V2OF5 (space group P1), at 600 K / r²SCAN+U / median free path (heat carriers): 6.1 nm / median speed (heat carriers): 3.1 km/s / median lifetime (heat carriers): 1.8 ps
ordered Ge₀.₂₅Si₀.₇₅ (space group P4̄m2), evaluated at temperature T = 300 K / DFT (r2SCAN) / median free path (heat carriers): 1200 nm / median speed (heat carriers): 3.9 km/s / median lifetime (heat carriers): 270 ps
Y₄SnTe₄ (space group C2/m), evaluated at temperature T = 300 K / r²SCAN+rVV10 / median free path (heat carriers): 46 nm / median speed (heat carriers): 1.7 km/s / median lifetime (heat carriers): 24 ps
LaGaTe₂ (space group P2₁/m), evaluated at temperature T = 300 K / r²SCAN+rVV10 / median free path (heat carriers): 33 nm / median speed (heat carriers): 2.1 km/s / median lifetime (heat carriers): 15 ps
Cu2GaAlO4 (space group P-3m1), at 600 K / DFT (r2SCAN) / median free path (heat carriers): 41 nm / median speed (heat carriers): 4.0 km/s / median lifetime (heat carriers): 10 ps
Fe₂InSnO₆ (space group P1), evaluated at temperature T = 300 K / r²SCAN+U / median free path (heat carriers): 65 nm / median speed (heat carriers): 3.2 km/s / median lifetime (heat carriers): 15 ps
Rb₂Li₂SiO₄ (space group P1̄), evaluated at temperature T = 300 K / DFT (r2SCAN) / median free path (heat carriers): 12 nm / median speed (heat carriers): 2.5 km/s / median lifetime (heat carriers): 5.1 ps
Mg₄V₂O₉ (space group P3̄c1), evaluated at temperature T = 600 K / DFT (r2SCAN) / median free path (heat carriers): 8.0 nm / median speed (heat carriers): 4.6 km/s / median lifetime (heat carriers): 1.4 ps
NaDySe₂ (space group R3̄m), evaluated at temperature T = 600 K / r²SCAN+rVV10 / median free path (heat carriers): 9.0 nm / median speed (heat carriers): 1.8 km/s / median lifetime (heat carriers): 5.3 ps
InAlO₃ (space group Pnma), evaluated at temperature T = 300 K / DFT (r2SCAN) / median free path (heat carriers): 61 nm / median speed (heat carriers): 3.7 km/s / median lifetime (heat carriers): 12 ps
zinc(II) sulfide (space group P3m1), evaluated at temperature T = 300 K / DFT (r2SCAN) / median free path (heat carriers): 320 nm / median speed (heat carriers): 2.8 km/s / median lifetime (heat carriers): 120 ps